| formula | system | functional | remark | harmonic Gibbs free energy of adsorption at 10 Pa and 200 °C [eV] | harmonic Gibbs free energy of adsorption at 10 Pa and 300 °C [eV] | harmonic Gibbs free energy of adsorption at 10 Pa and 400 °C [eV] |
|---|---|---|---|---|---|---|
| PhEt adsorbed on Mo(110) | PhEt: ethylbenzene | optB88-vdW//rev-vdW-DF2 | the same calculation in rev-vdW-DF2 missed its lab check on binding energies | -1.17 | -0.88 | -0.60 |
| CH3CH(CH3)CHC(CH3)CH3* on Ru(0001) | - | optB88-vdW//rev-vdW-DF2 | the same calculation in rev-vdW-DF2 missed its lab check on binding energies | 0.12 | 0.42 | 0.72 |
| HMe-amd adsorbed on Rh(111) | HMe-amd: N,N'-dimethylacetamidine | optB88-vdW//rev-vdW-DF2 | the same calculation in rev-vdW-DF2 missed its lab check on binding energies | -0.47 | -0.14 | 0.18 |
| CH3NCH2 surface species on C54-TiSi2(131) with Si and Ti in the outermost layer (axis lengths a < b < c) | - | rev-vdW-DF2 | this method missed its lab check on binding energies | -0.81 | -0.52 | -0.24 |
| NO bound to the silicon-terminated (10-11) face of hexagonal-phase MoSi2 | - | optB88-vdW//rev-vdW-DF2 | the same calculation in rev-vdW-DF2 missed its lab check on binding energies; some starts fell apart, so it may be short-lived | -1.26 | -0.99 | -0.73 |
| Zn(C2H5)(hfac) species adsorbed on a (111)-oriented iridium surface | hfac: hexafluoroacetylacetonate | optB88-vdW//rev-vdW-DF2 | the same calculation in rev-vdW-DF2 missed its lab check on binding energies; some starts fell apart, so it may be short-lived | -1.00 | -0.66 | -0.32 |